Within HSE06-D3(BJ)//r²SCAN+rVV10 with a ωB97M-V cluster correction, the etch step (*Si)2CF2 + HF(g) → (*Si)CHF2 + *SiF (HF breaking the C-Si back bond; once the site has reacted with 1 F2; C in place of the reacting Si atom) on F-terminated Si(100)-(2×1) (one F per dimer atom) (simulation cell of 1.18 nm²) (remark: not checked against measurements) is found to have an initial-state adsorption energy Ead (negative for binding) of -0.26 eV and a product energy relative to the separated reactants of -1.22 eV. The reaction Zn-O + H2O → Zn-OH + H-O of one molecule with one Zn-O bond in amorphous-phase InGaZnO4 (for one 2.05 Å bond chosen for a low-energy transition state, attacked Zn bonded to 4 O, leaving O bonded to 2 Ga and 2 Zn at 99°, 113° and 126° to that bond) was studied in rev-vdW-DF2 on r²SCAN+rVV10 geometries (remark: barely checked against measurements; a learned potential made the glass; other bonds change too; probably about 0.2 eV too low, to judge by coupled cluster on molecules; the search is unsure in glasses with a metal), where its energy of the transition state with respect to the separated reactants (free molecule and glass) equals 0.13 eV and its transition-state energy above the molecule's lowest state beside the bond equals 1.11 eV. Within transition-state theory on HSE06-D3(BJ)//r²SCAN+rVV10 with a CCSD(T) cluster correction, the etch step (*CH2)(*O)2SiF + HF(g) + H2O(g) → (*CH2)(*O)SiF2 + *OH + H2O(g) (HF breaking the Si-O back bond, with H2O as the proton's relay; CH2 in place of one of the site's O neighbours) on α-cristobalite SiO2(101) surface with 4.9 single silanols/nm² (simulation cell of 1.63 nm²) (remark: r2SCAN+rVV10 missed its lab check on barriers; the products lie above the transition state) is found to have a log10 of the elementary-step rate constant in s⁻¹ from the adsorbed state at T = 25 °C of -15.9, a log10 of the elementary-step rate constant in s⁻¹ from the adsorbed state at T = 250 °C of -4.5 and a log10 of the elementary-step rate constant in s⁻¹ from the adsorbed state at T = 600 °C of 1.6. A free-standing 1.71 nm thick (0001) film of Ru (P63/mmc) (8 atomic layers, with 7.9 N atoms/nm² adsorbed in an ordered layer on the top face) was studied in r²SCAN (remark: this method missed its lab check on elements' work functions), where its WF (avg. of top and bottom faces) equals 5.45 eV.